Computed values

Ni3N (P6322), dilute Cu solute | DFT (r2SCAN) (remark: it replaces Ni; with a chemical potential of 0.0 eV for the replaced atom) | heat of solution ΔH$_{sol}$ from the pure element 0.39 eV
Pd3Si (Pnma), dilute As solute | DFT (r2SCAN) (remark: it replaces Si; with a chemical potential of -2.33 eV for the replaced atom) | heat of solution ΔH$_{sol}$ from the pure element -1.33 eV
Zr2InN (P63/mmc), dilute Ag solute | DFT (r2SCAN) (remark: it replaces In; with a chemical potential of -0.57 eV for the replaced atom) | heat of solution ΔH$_{sol}$ from the pure element 0.35 eV
FeB-type HfSi (Pnma), dilute Ga solute | DFT (r2SCAN) (remark: it replaces Si; with a chemical potential of -0.93 eV for the replaced atom) | heat of solution ΔH$_{sol}$ from the pure element -0.59 eV
Ti3SiC2 (P63/mmc), dilute Ga solute | DFT (r2SCAN) (remark: it replaces Si; with a chemical potential of -0.65 eV for the replaced atom) | heat of solution ΔH$_{sol}$ from the pure element -0.71 eV
Co2Si-type Ni$_2$Ge, yttrium dissolved at low concentration | DFT (r2SCAN) (remark: it replaces Ge; with a chemical potential of -0.4 eV for the replaced atom) | heat of solution ΔH$_{sol}$ from the pure element 0.20 eV
Hf2TiN2 (C2/m), dilute Bi solute | DFT (r2SCAN) (remark: it replaces Hf; with a chemical potential of -0.37 eV for the replaced atom) | heat of solution ΔH$_{sol}$ from the pure element 4.80 eV
TaRu3 (P-6m2), dilute Ba solute | DFT (r2SCAN) (remark: it replaces Ru; with a chemical potential of 0.0 eV for the replaced atom) | heat of solution ΔH$_{sol}$ from the pure element 4.49 eV
fluorite-type CoSi$_2$, aluminum dissolved at low concentration | DFT (r2SCAN) (remark: it replaces Si; with a chemical potential of -0.25 eV for the replaced atom) | heat of solution ΔH$_{sol}$ from the pure element -0.04 eV
theta-CuAl$_2$ (I4/mcm, #140), indium dissolved at low concentration | DFT (r2SCAN) (remark: it replaces Al; with a chemical potential of 0.0 eV for the replaced atom) | heat of solution ΔH$_{sol}$ from the pure element 0.66 eV
SnGe7 (P-43m), dilute In solute | DFT (r2SCAN) (remark: it replaces Ge; with a chemical potential of 0.0 eV for the replaced atom) | heat of solution ΔH$_{sol}$ from the pure element 0.32 eV
ThRhGa (P$\bar{6}$2m, #189), tin dissolved at low concentration | DFT (r2SCAN) (remark: it replaces Ga; with a chemical potential of -0.87 eV for the replaced atom) | heat of solution ΔH$_{sol}$ from the pure element -0.82 eV
Ca$_2$RhCu$_3$ (R$\bar{3}$m, #166), magnesium dissolved at low concentration | DFT (r2SCAN) (remark: it replaces Ca; with a chemical potential of -0.38 eV for the replaced atom) | heat of solution ΔH$_{sol}$ from the pure element -0.32 eV
Pt$_2$ZrGa (Cmcm, #63), manganese dissolved at low concentration | DFT (r2SCAN) (remark: it replaces Zr; with a chemical potential of -1.97 eV for the replaced atom) | heat of solution ΔH$_{sol}$ from the pure element -0.20 eV
Sr$_3$Ir$_4$Ga$_4$ (I$\bar{4}$3m, #217), copper dissolved at low concentration | DFT (r2SCAN) (remark: it replaces Ir; with a chemical potential of -0.78 eV for the replaced atom) | heat of solution ΔH$_{sol}$ from the pure element -0.18 eV
Ta$_4$N$_5$ (I4/m, #87), dilute substitutional O on the N site (O$_\text{N}$) | DFT (r2SCAN) (remark: with a chemical potential of -1.02 eV for the replaced atom) | heat of solution ΔH$_{sol}$ from the pure element -2.51 eV
SrCo$_2$Ge$_2$ (I4/mmm, #139), chromium dissolved at low concentration | DFT (r2SCAN) (remark: it replaces Co; with a chemical potential of -0.05 eV for the replaced atom) | heat of solution ΔH$_{sol}$ from the pure element 0.47 eV
Cu2HgSnTe4 (I-42m), dilute Ru solute | r2SCAN+rVV10 (remark: it replaces Sn; with a chemical potential of -0.5 eV for the replaced atom) | heat of solution ΔH$_{sol}$ from the pure element 0.93 eV
ZrGe$_2$ (Cmcm, #63), phosphorus dissolved at low concentration | DFT (r2SCAN) (remark: it replaces Ge; with a chemical potential of -0.13 eV for the replaced atom) | heat of solution ΔH$_{sol}$ from the pure element -0.24 eV
Zr$_3$GaC$_2$ (P6$_3$/mmc, #194), copper dissolved at low concentration | DFT (r2SCAN) (remark: it replaces Ga; with a chemical potential of -0.84 eV for the replaced atom) | heat of solution ΔH$_{sol}$ from the pure element 1.00 eV
Ti$_2$AlO (P6$_3$/mmc, #194), sulfur dissolved at low concentration | DFT (r2SCAN) (remark: it replaces O; with a chemical potential of -5.28 eV for the replaced atom) | heat of solution ΔH$_{sol}$ from the pure element -1.27 eV
CaIrZn$_3$ (P4/nmm, #129), copper dissolved at low concentration | DFT (r2SCAN) (remark: it replaces Ir; with a chemical potential of -0.81 eV for the replaced atom) | heat of solution ΔH$_{sol}$ from the pure element -0.05 eV
Heusler Co$_2$MnSi (Fm$\bar{3}$m, #225), magnesium dissolved at low concentration | DFT (r2SCAN) (remark: it replaces Mn; with a chemical potential of -1.0 eV for the replaced atom) | heat of solution ΔH$_{sol}$ from the pure element 0.25 eV
α-Zr (P63/mmc), dilute Mg solute | DFT (r2SCAN) (remark: it replaces Zr) | heat of solution ΔH$_{sol}$ from the pure element 0.10 eV | heat of solution ΔH$_{sol}$ at the solubility limit 0.15 eV | volume change -2.9 Å³ per solute atom | maximum binding energy between the solute and a neighbouring vacancy 0.00 eV